{"formula": "orthorhombic Mg₂SbAs₃", "sg": "Cmc2₁, #36", "xc": "GGA-PBEsol", "transverse wave speed c_T in a polycrystalline solid [km s⁻¹]": 1.998, "Θ_D (elastic) [K]": 221.4}
{"formula": "orthorhombic CoRhScSi₂", "sg": "F222, #22", "xc": "SevenNet-0 (machine-learned potential)", "transverse wave speed c_T in a polycrystalline solid [km s⁻¹]": 2.769, "Θ_D (elastic) [K]": 379.0}
{"formula": "SrCaO4", "sg": "C2", "xc": "GGA-PBEsol", "transverse wave speed c_T in a polycrystalline solid [km s⁻¹]": 3.190, "Θ_D (elastic) [K]": 443.7}
{"formula": "hexagonal InFe₂N", "sg": "P6₃/mmc, #194", "xc": "GGA-PBEsol", "transverse wave speed c_T in a polycrystalline solid [km s⁻¹]": 3.093, "Θ_D (elastic) [K]": 454.5}
{"formula": "monoclinic Pb₂AgLiS₃", "sg": "Cm, #8", "xc": "GGA-PBEsol", "transverse wave speed c_T in a polycrystalline solid [km s⁻¹]": 1.567, "Θ_D (elastic) [K]": 183.3}
{"formula": "monoclinic TaBiPb₂O₆", "sg": "C2/m, #12", "xc": "GGA-PBEsol", "transverse wave speed c_T in a polycrystalline solid [km s⁻¹]": 1.806, "Θ_D (elastic) [K]": 246.9}
{"formula": "AgAlSiTe2Se2", "sg": "P1", "xc": "PET-OMAD-S (machine-learned potential)", "transverse wave speed c_T in a polycrystalline solid [km s⁻¹]": 1.889, "Θ_D (elastic) [K]": 208.0}
{"formula": "tetragonal Ni₂USi₂", "sg": "P4/nmm, #129", "xc": "GGA-PBEsol", "transverse wave speed c_T in a polycrystalline solid [km s⁻¹]": 2.695, "Θ_D (elastic) [K]": 370.6}
{"formula": "monoclinic Cu₂MgSiSSe₃", "sg": "Cm, #8", "xc": "GGA-PBEsol", "transverse wave speed c_T in a polycrystalline solid [km s⁻¹]": 2.380, "Θ_D (elastic) [K]": 289.9}
{"formula": "orthorhombic GaHgTiMg", "sg": "Pmmm, #47", "xc": "vdW-DF-C09", "transverse wave speed c_T in a polycrystalline solid [km s⁻¹]": 2.577, "Θ_D (elastic) [K]": 329.6}
{"formula": "triclinic Ni₃CoTi₄", "sg": "P1̄, #2", "case": "P1̄-ordered, unlike-pair fraction 50%", "xc": "PET-OMat-S (machine-learned potential)", "transverse wave speed c_T in a polycrystalline solid [km s⁻¹]": 2.395, "Θ_D (elastic) [K]": 337.3}
{"formula": "monoclinic CuLa₃O₆", "sg": "P2/m, #10", "xc": "r²SCAN", "transverse wave speed c_T in a polycrystalline solid [km s⁻¹]": 2.883, "Θ_D (elastic) [K]": 391.1}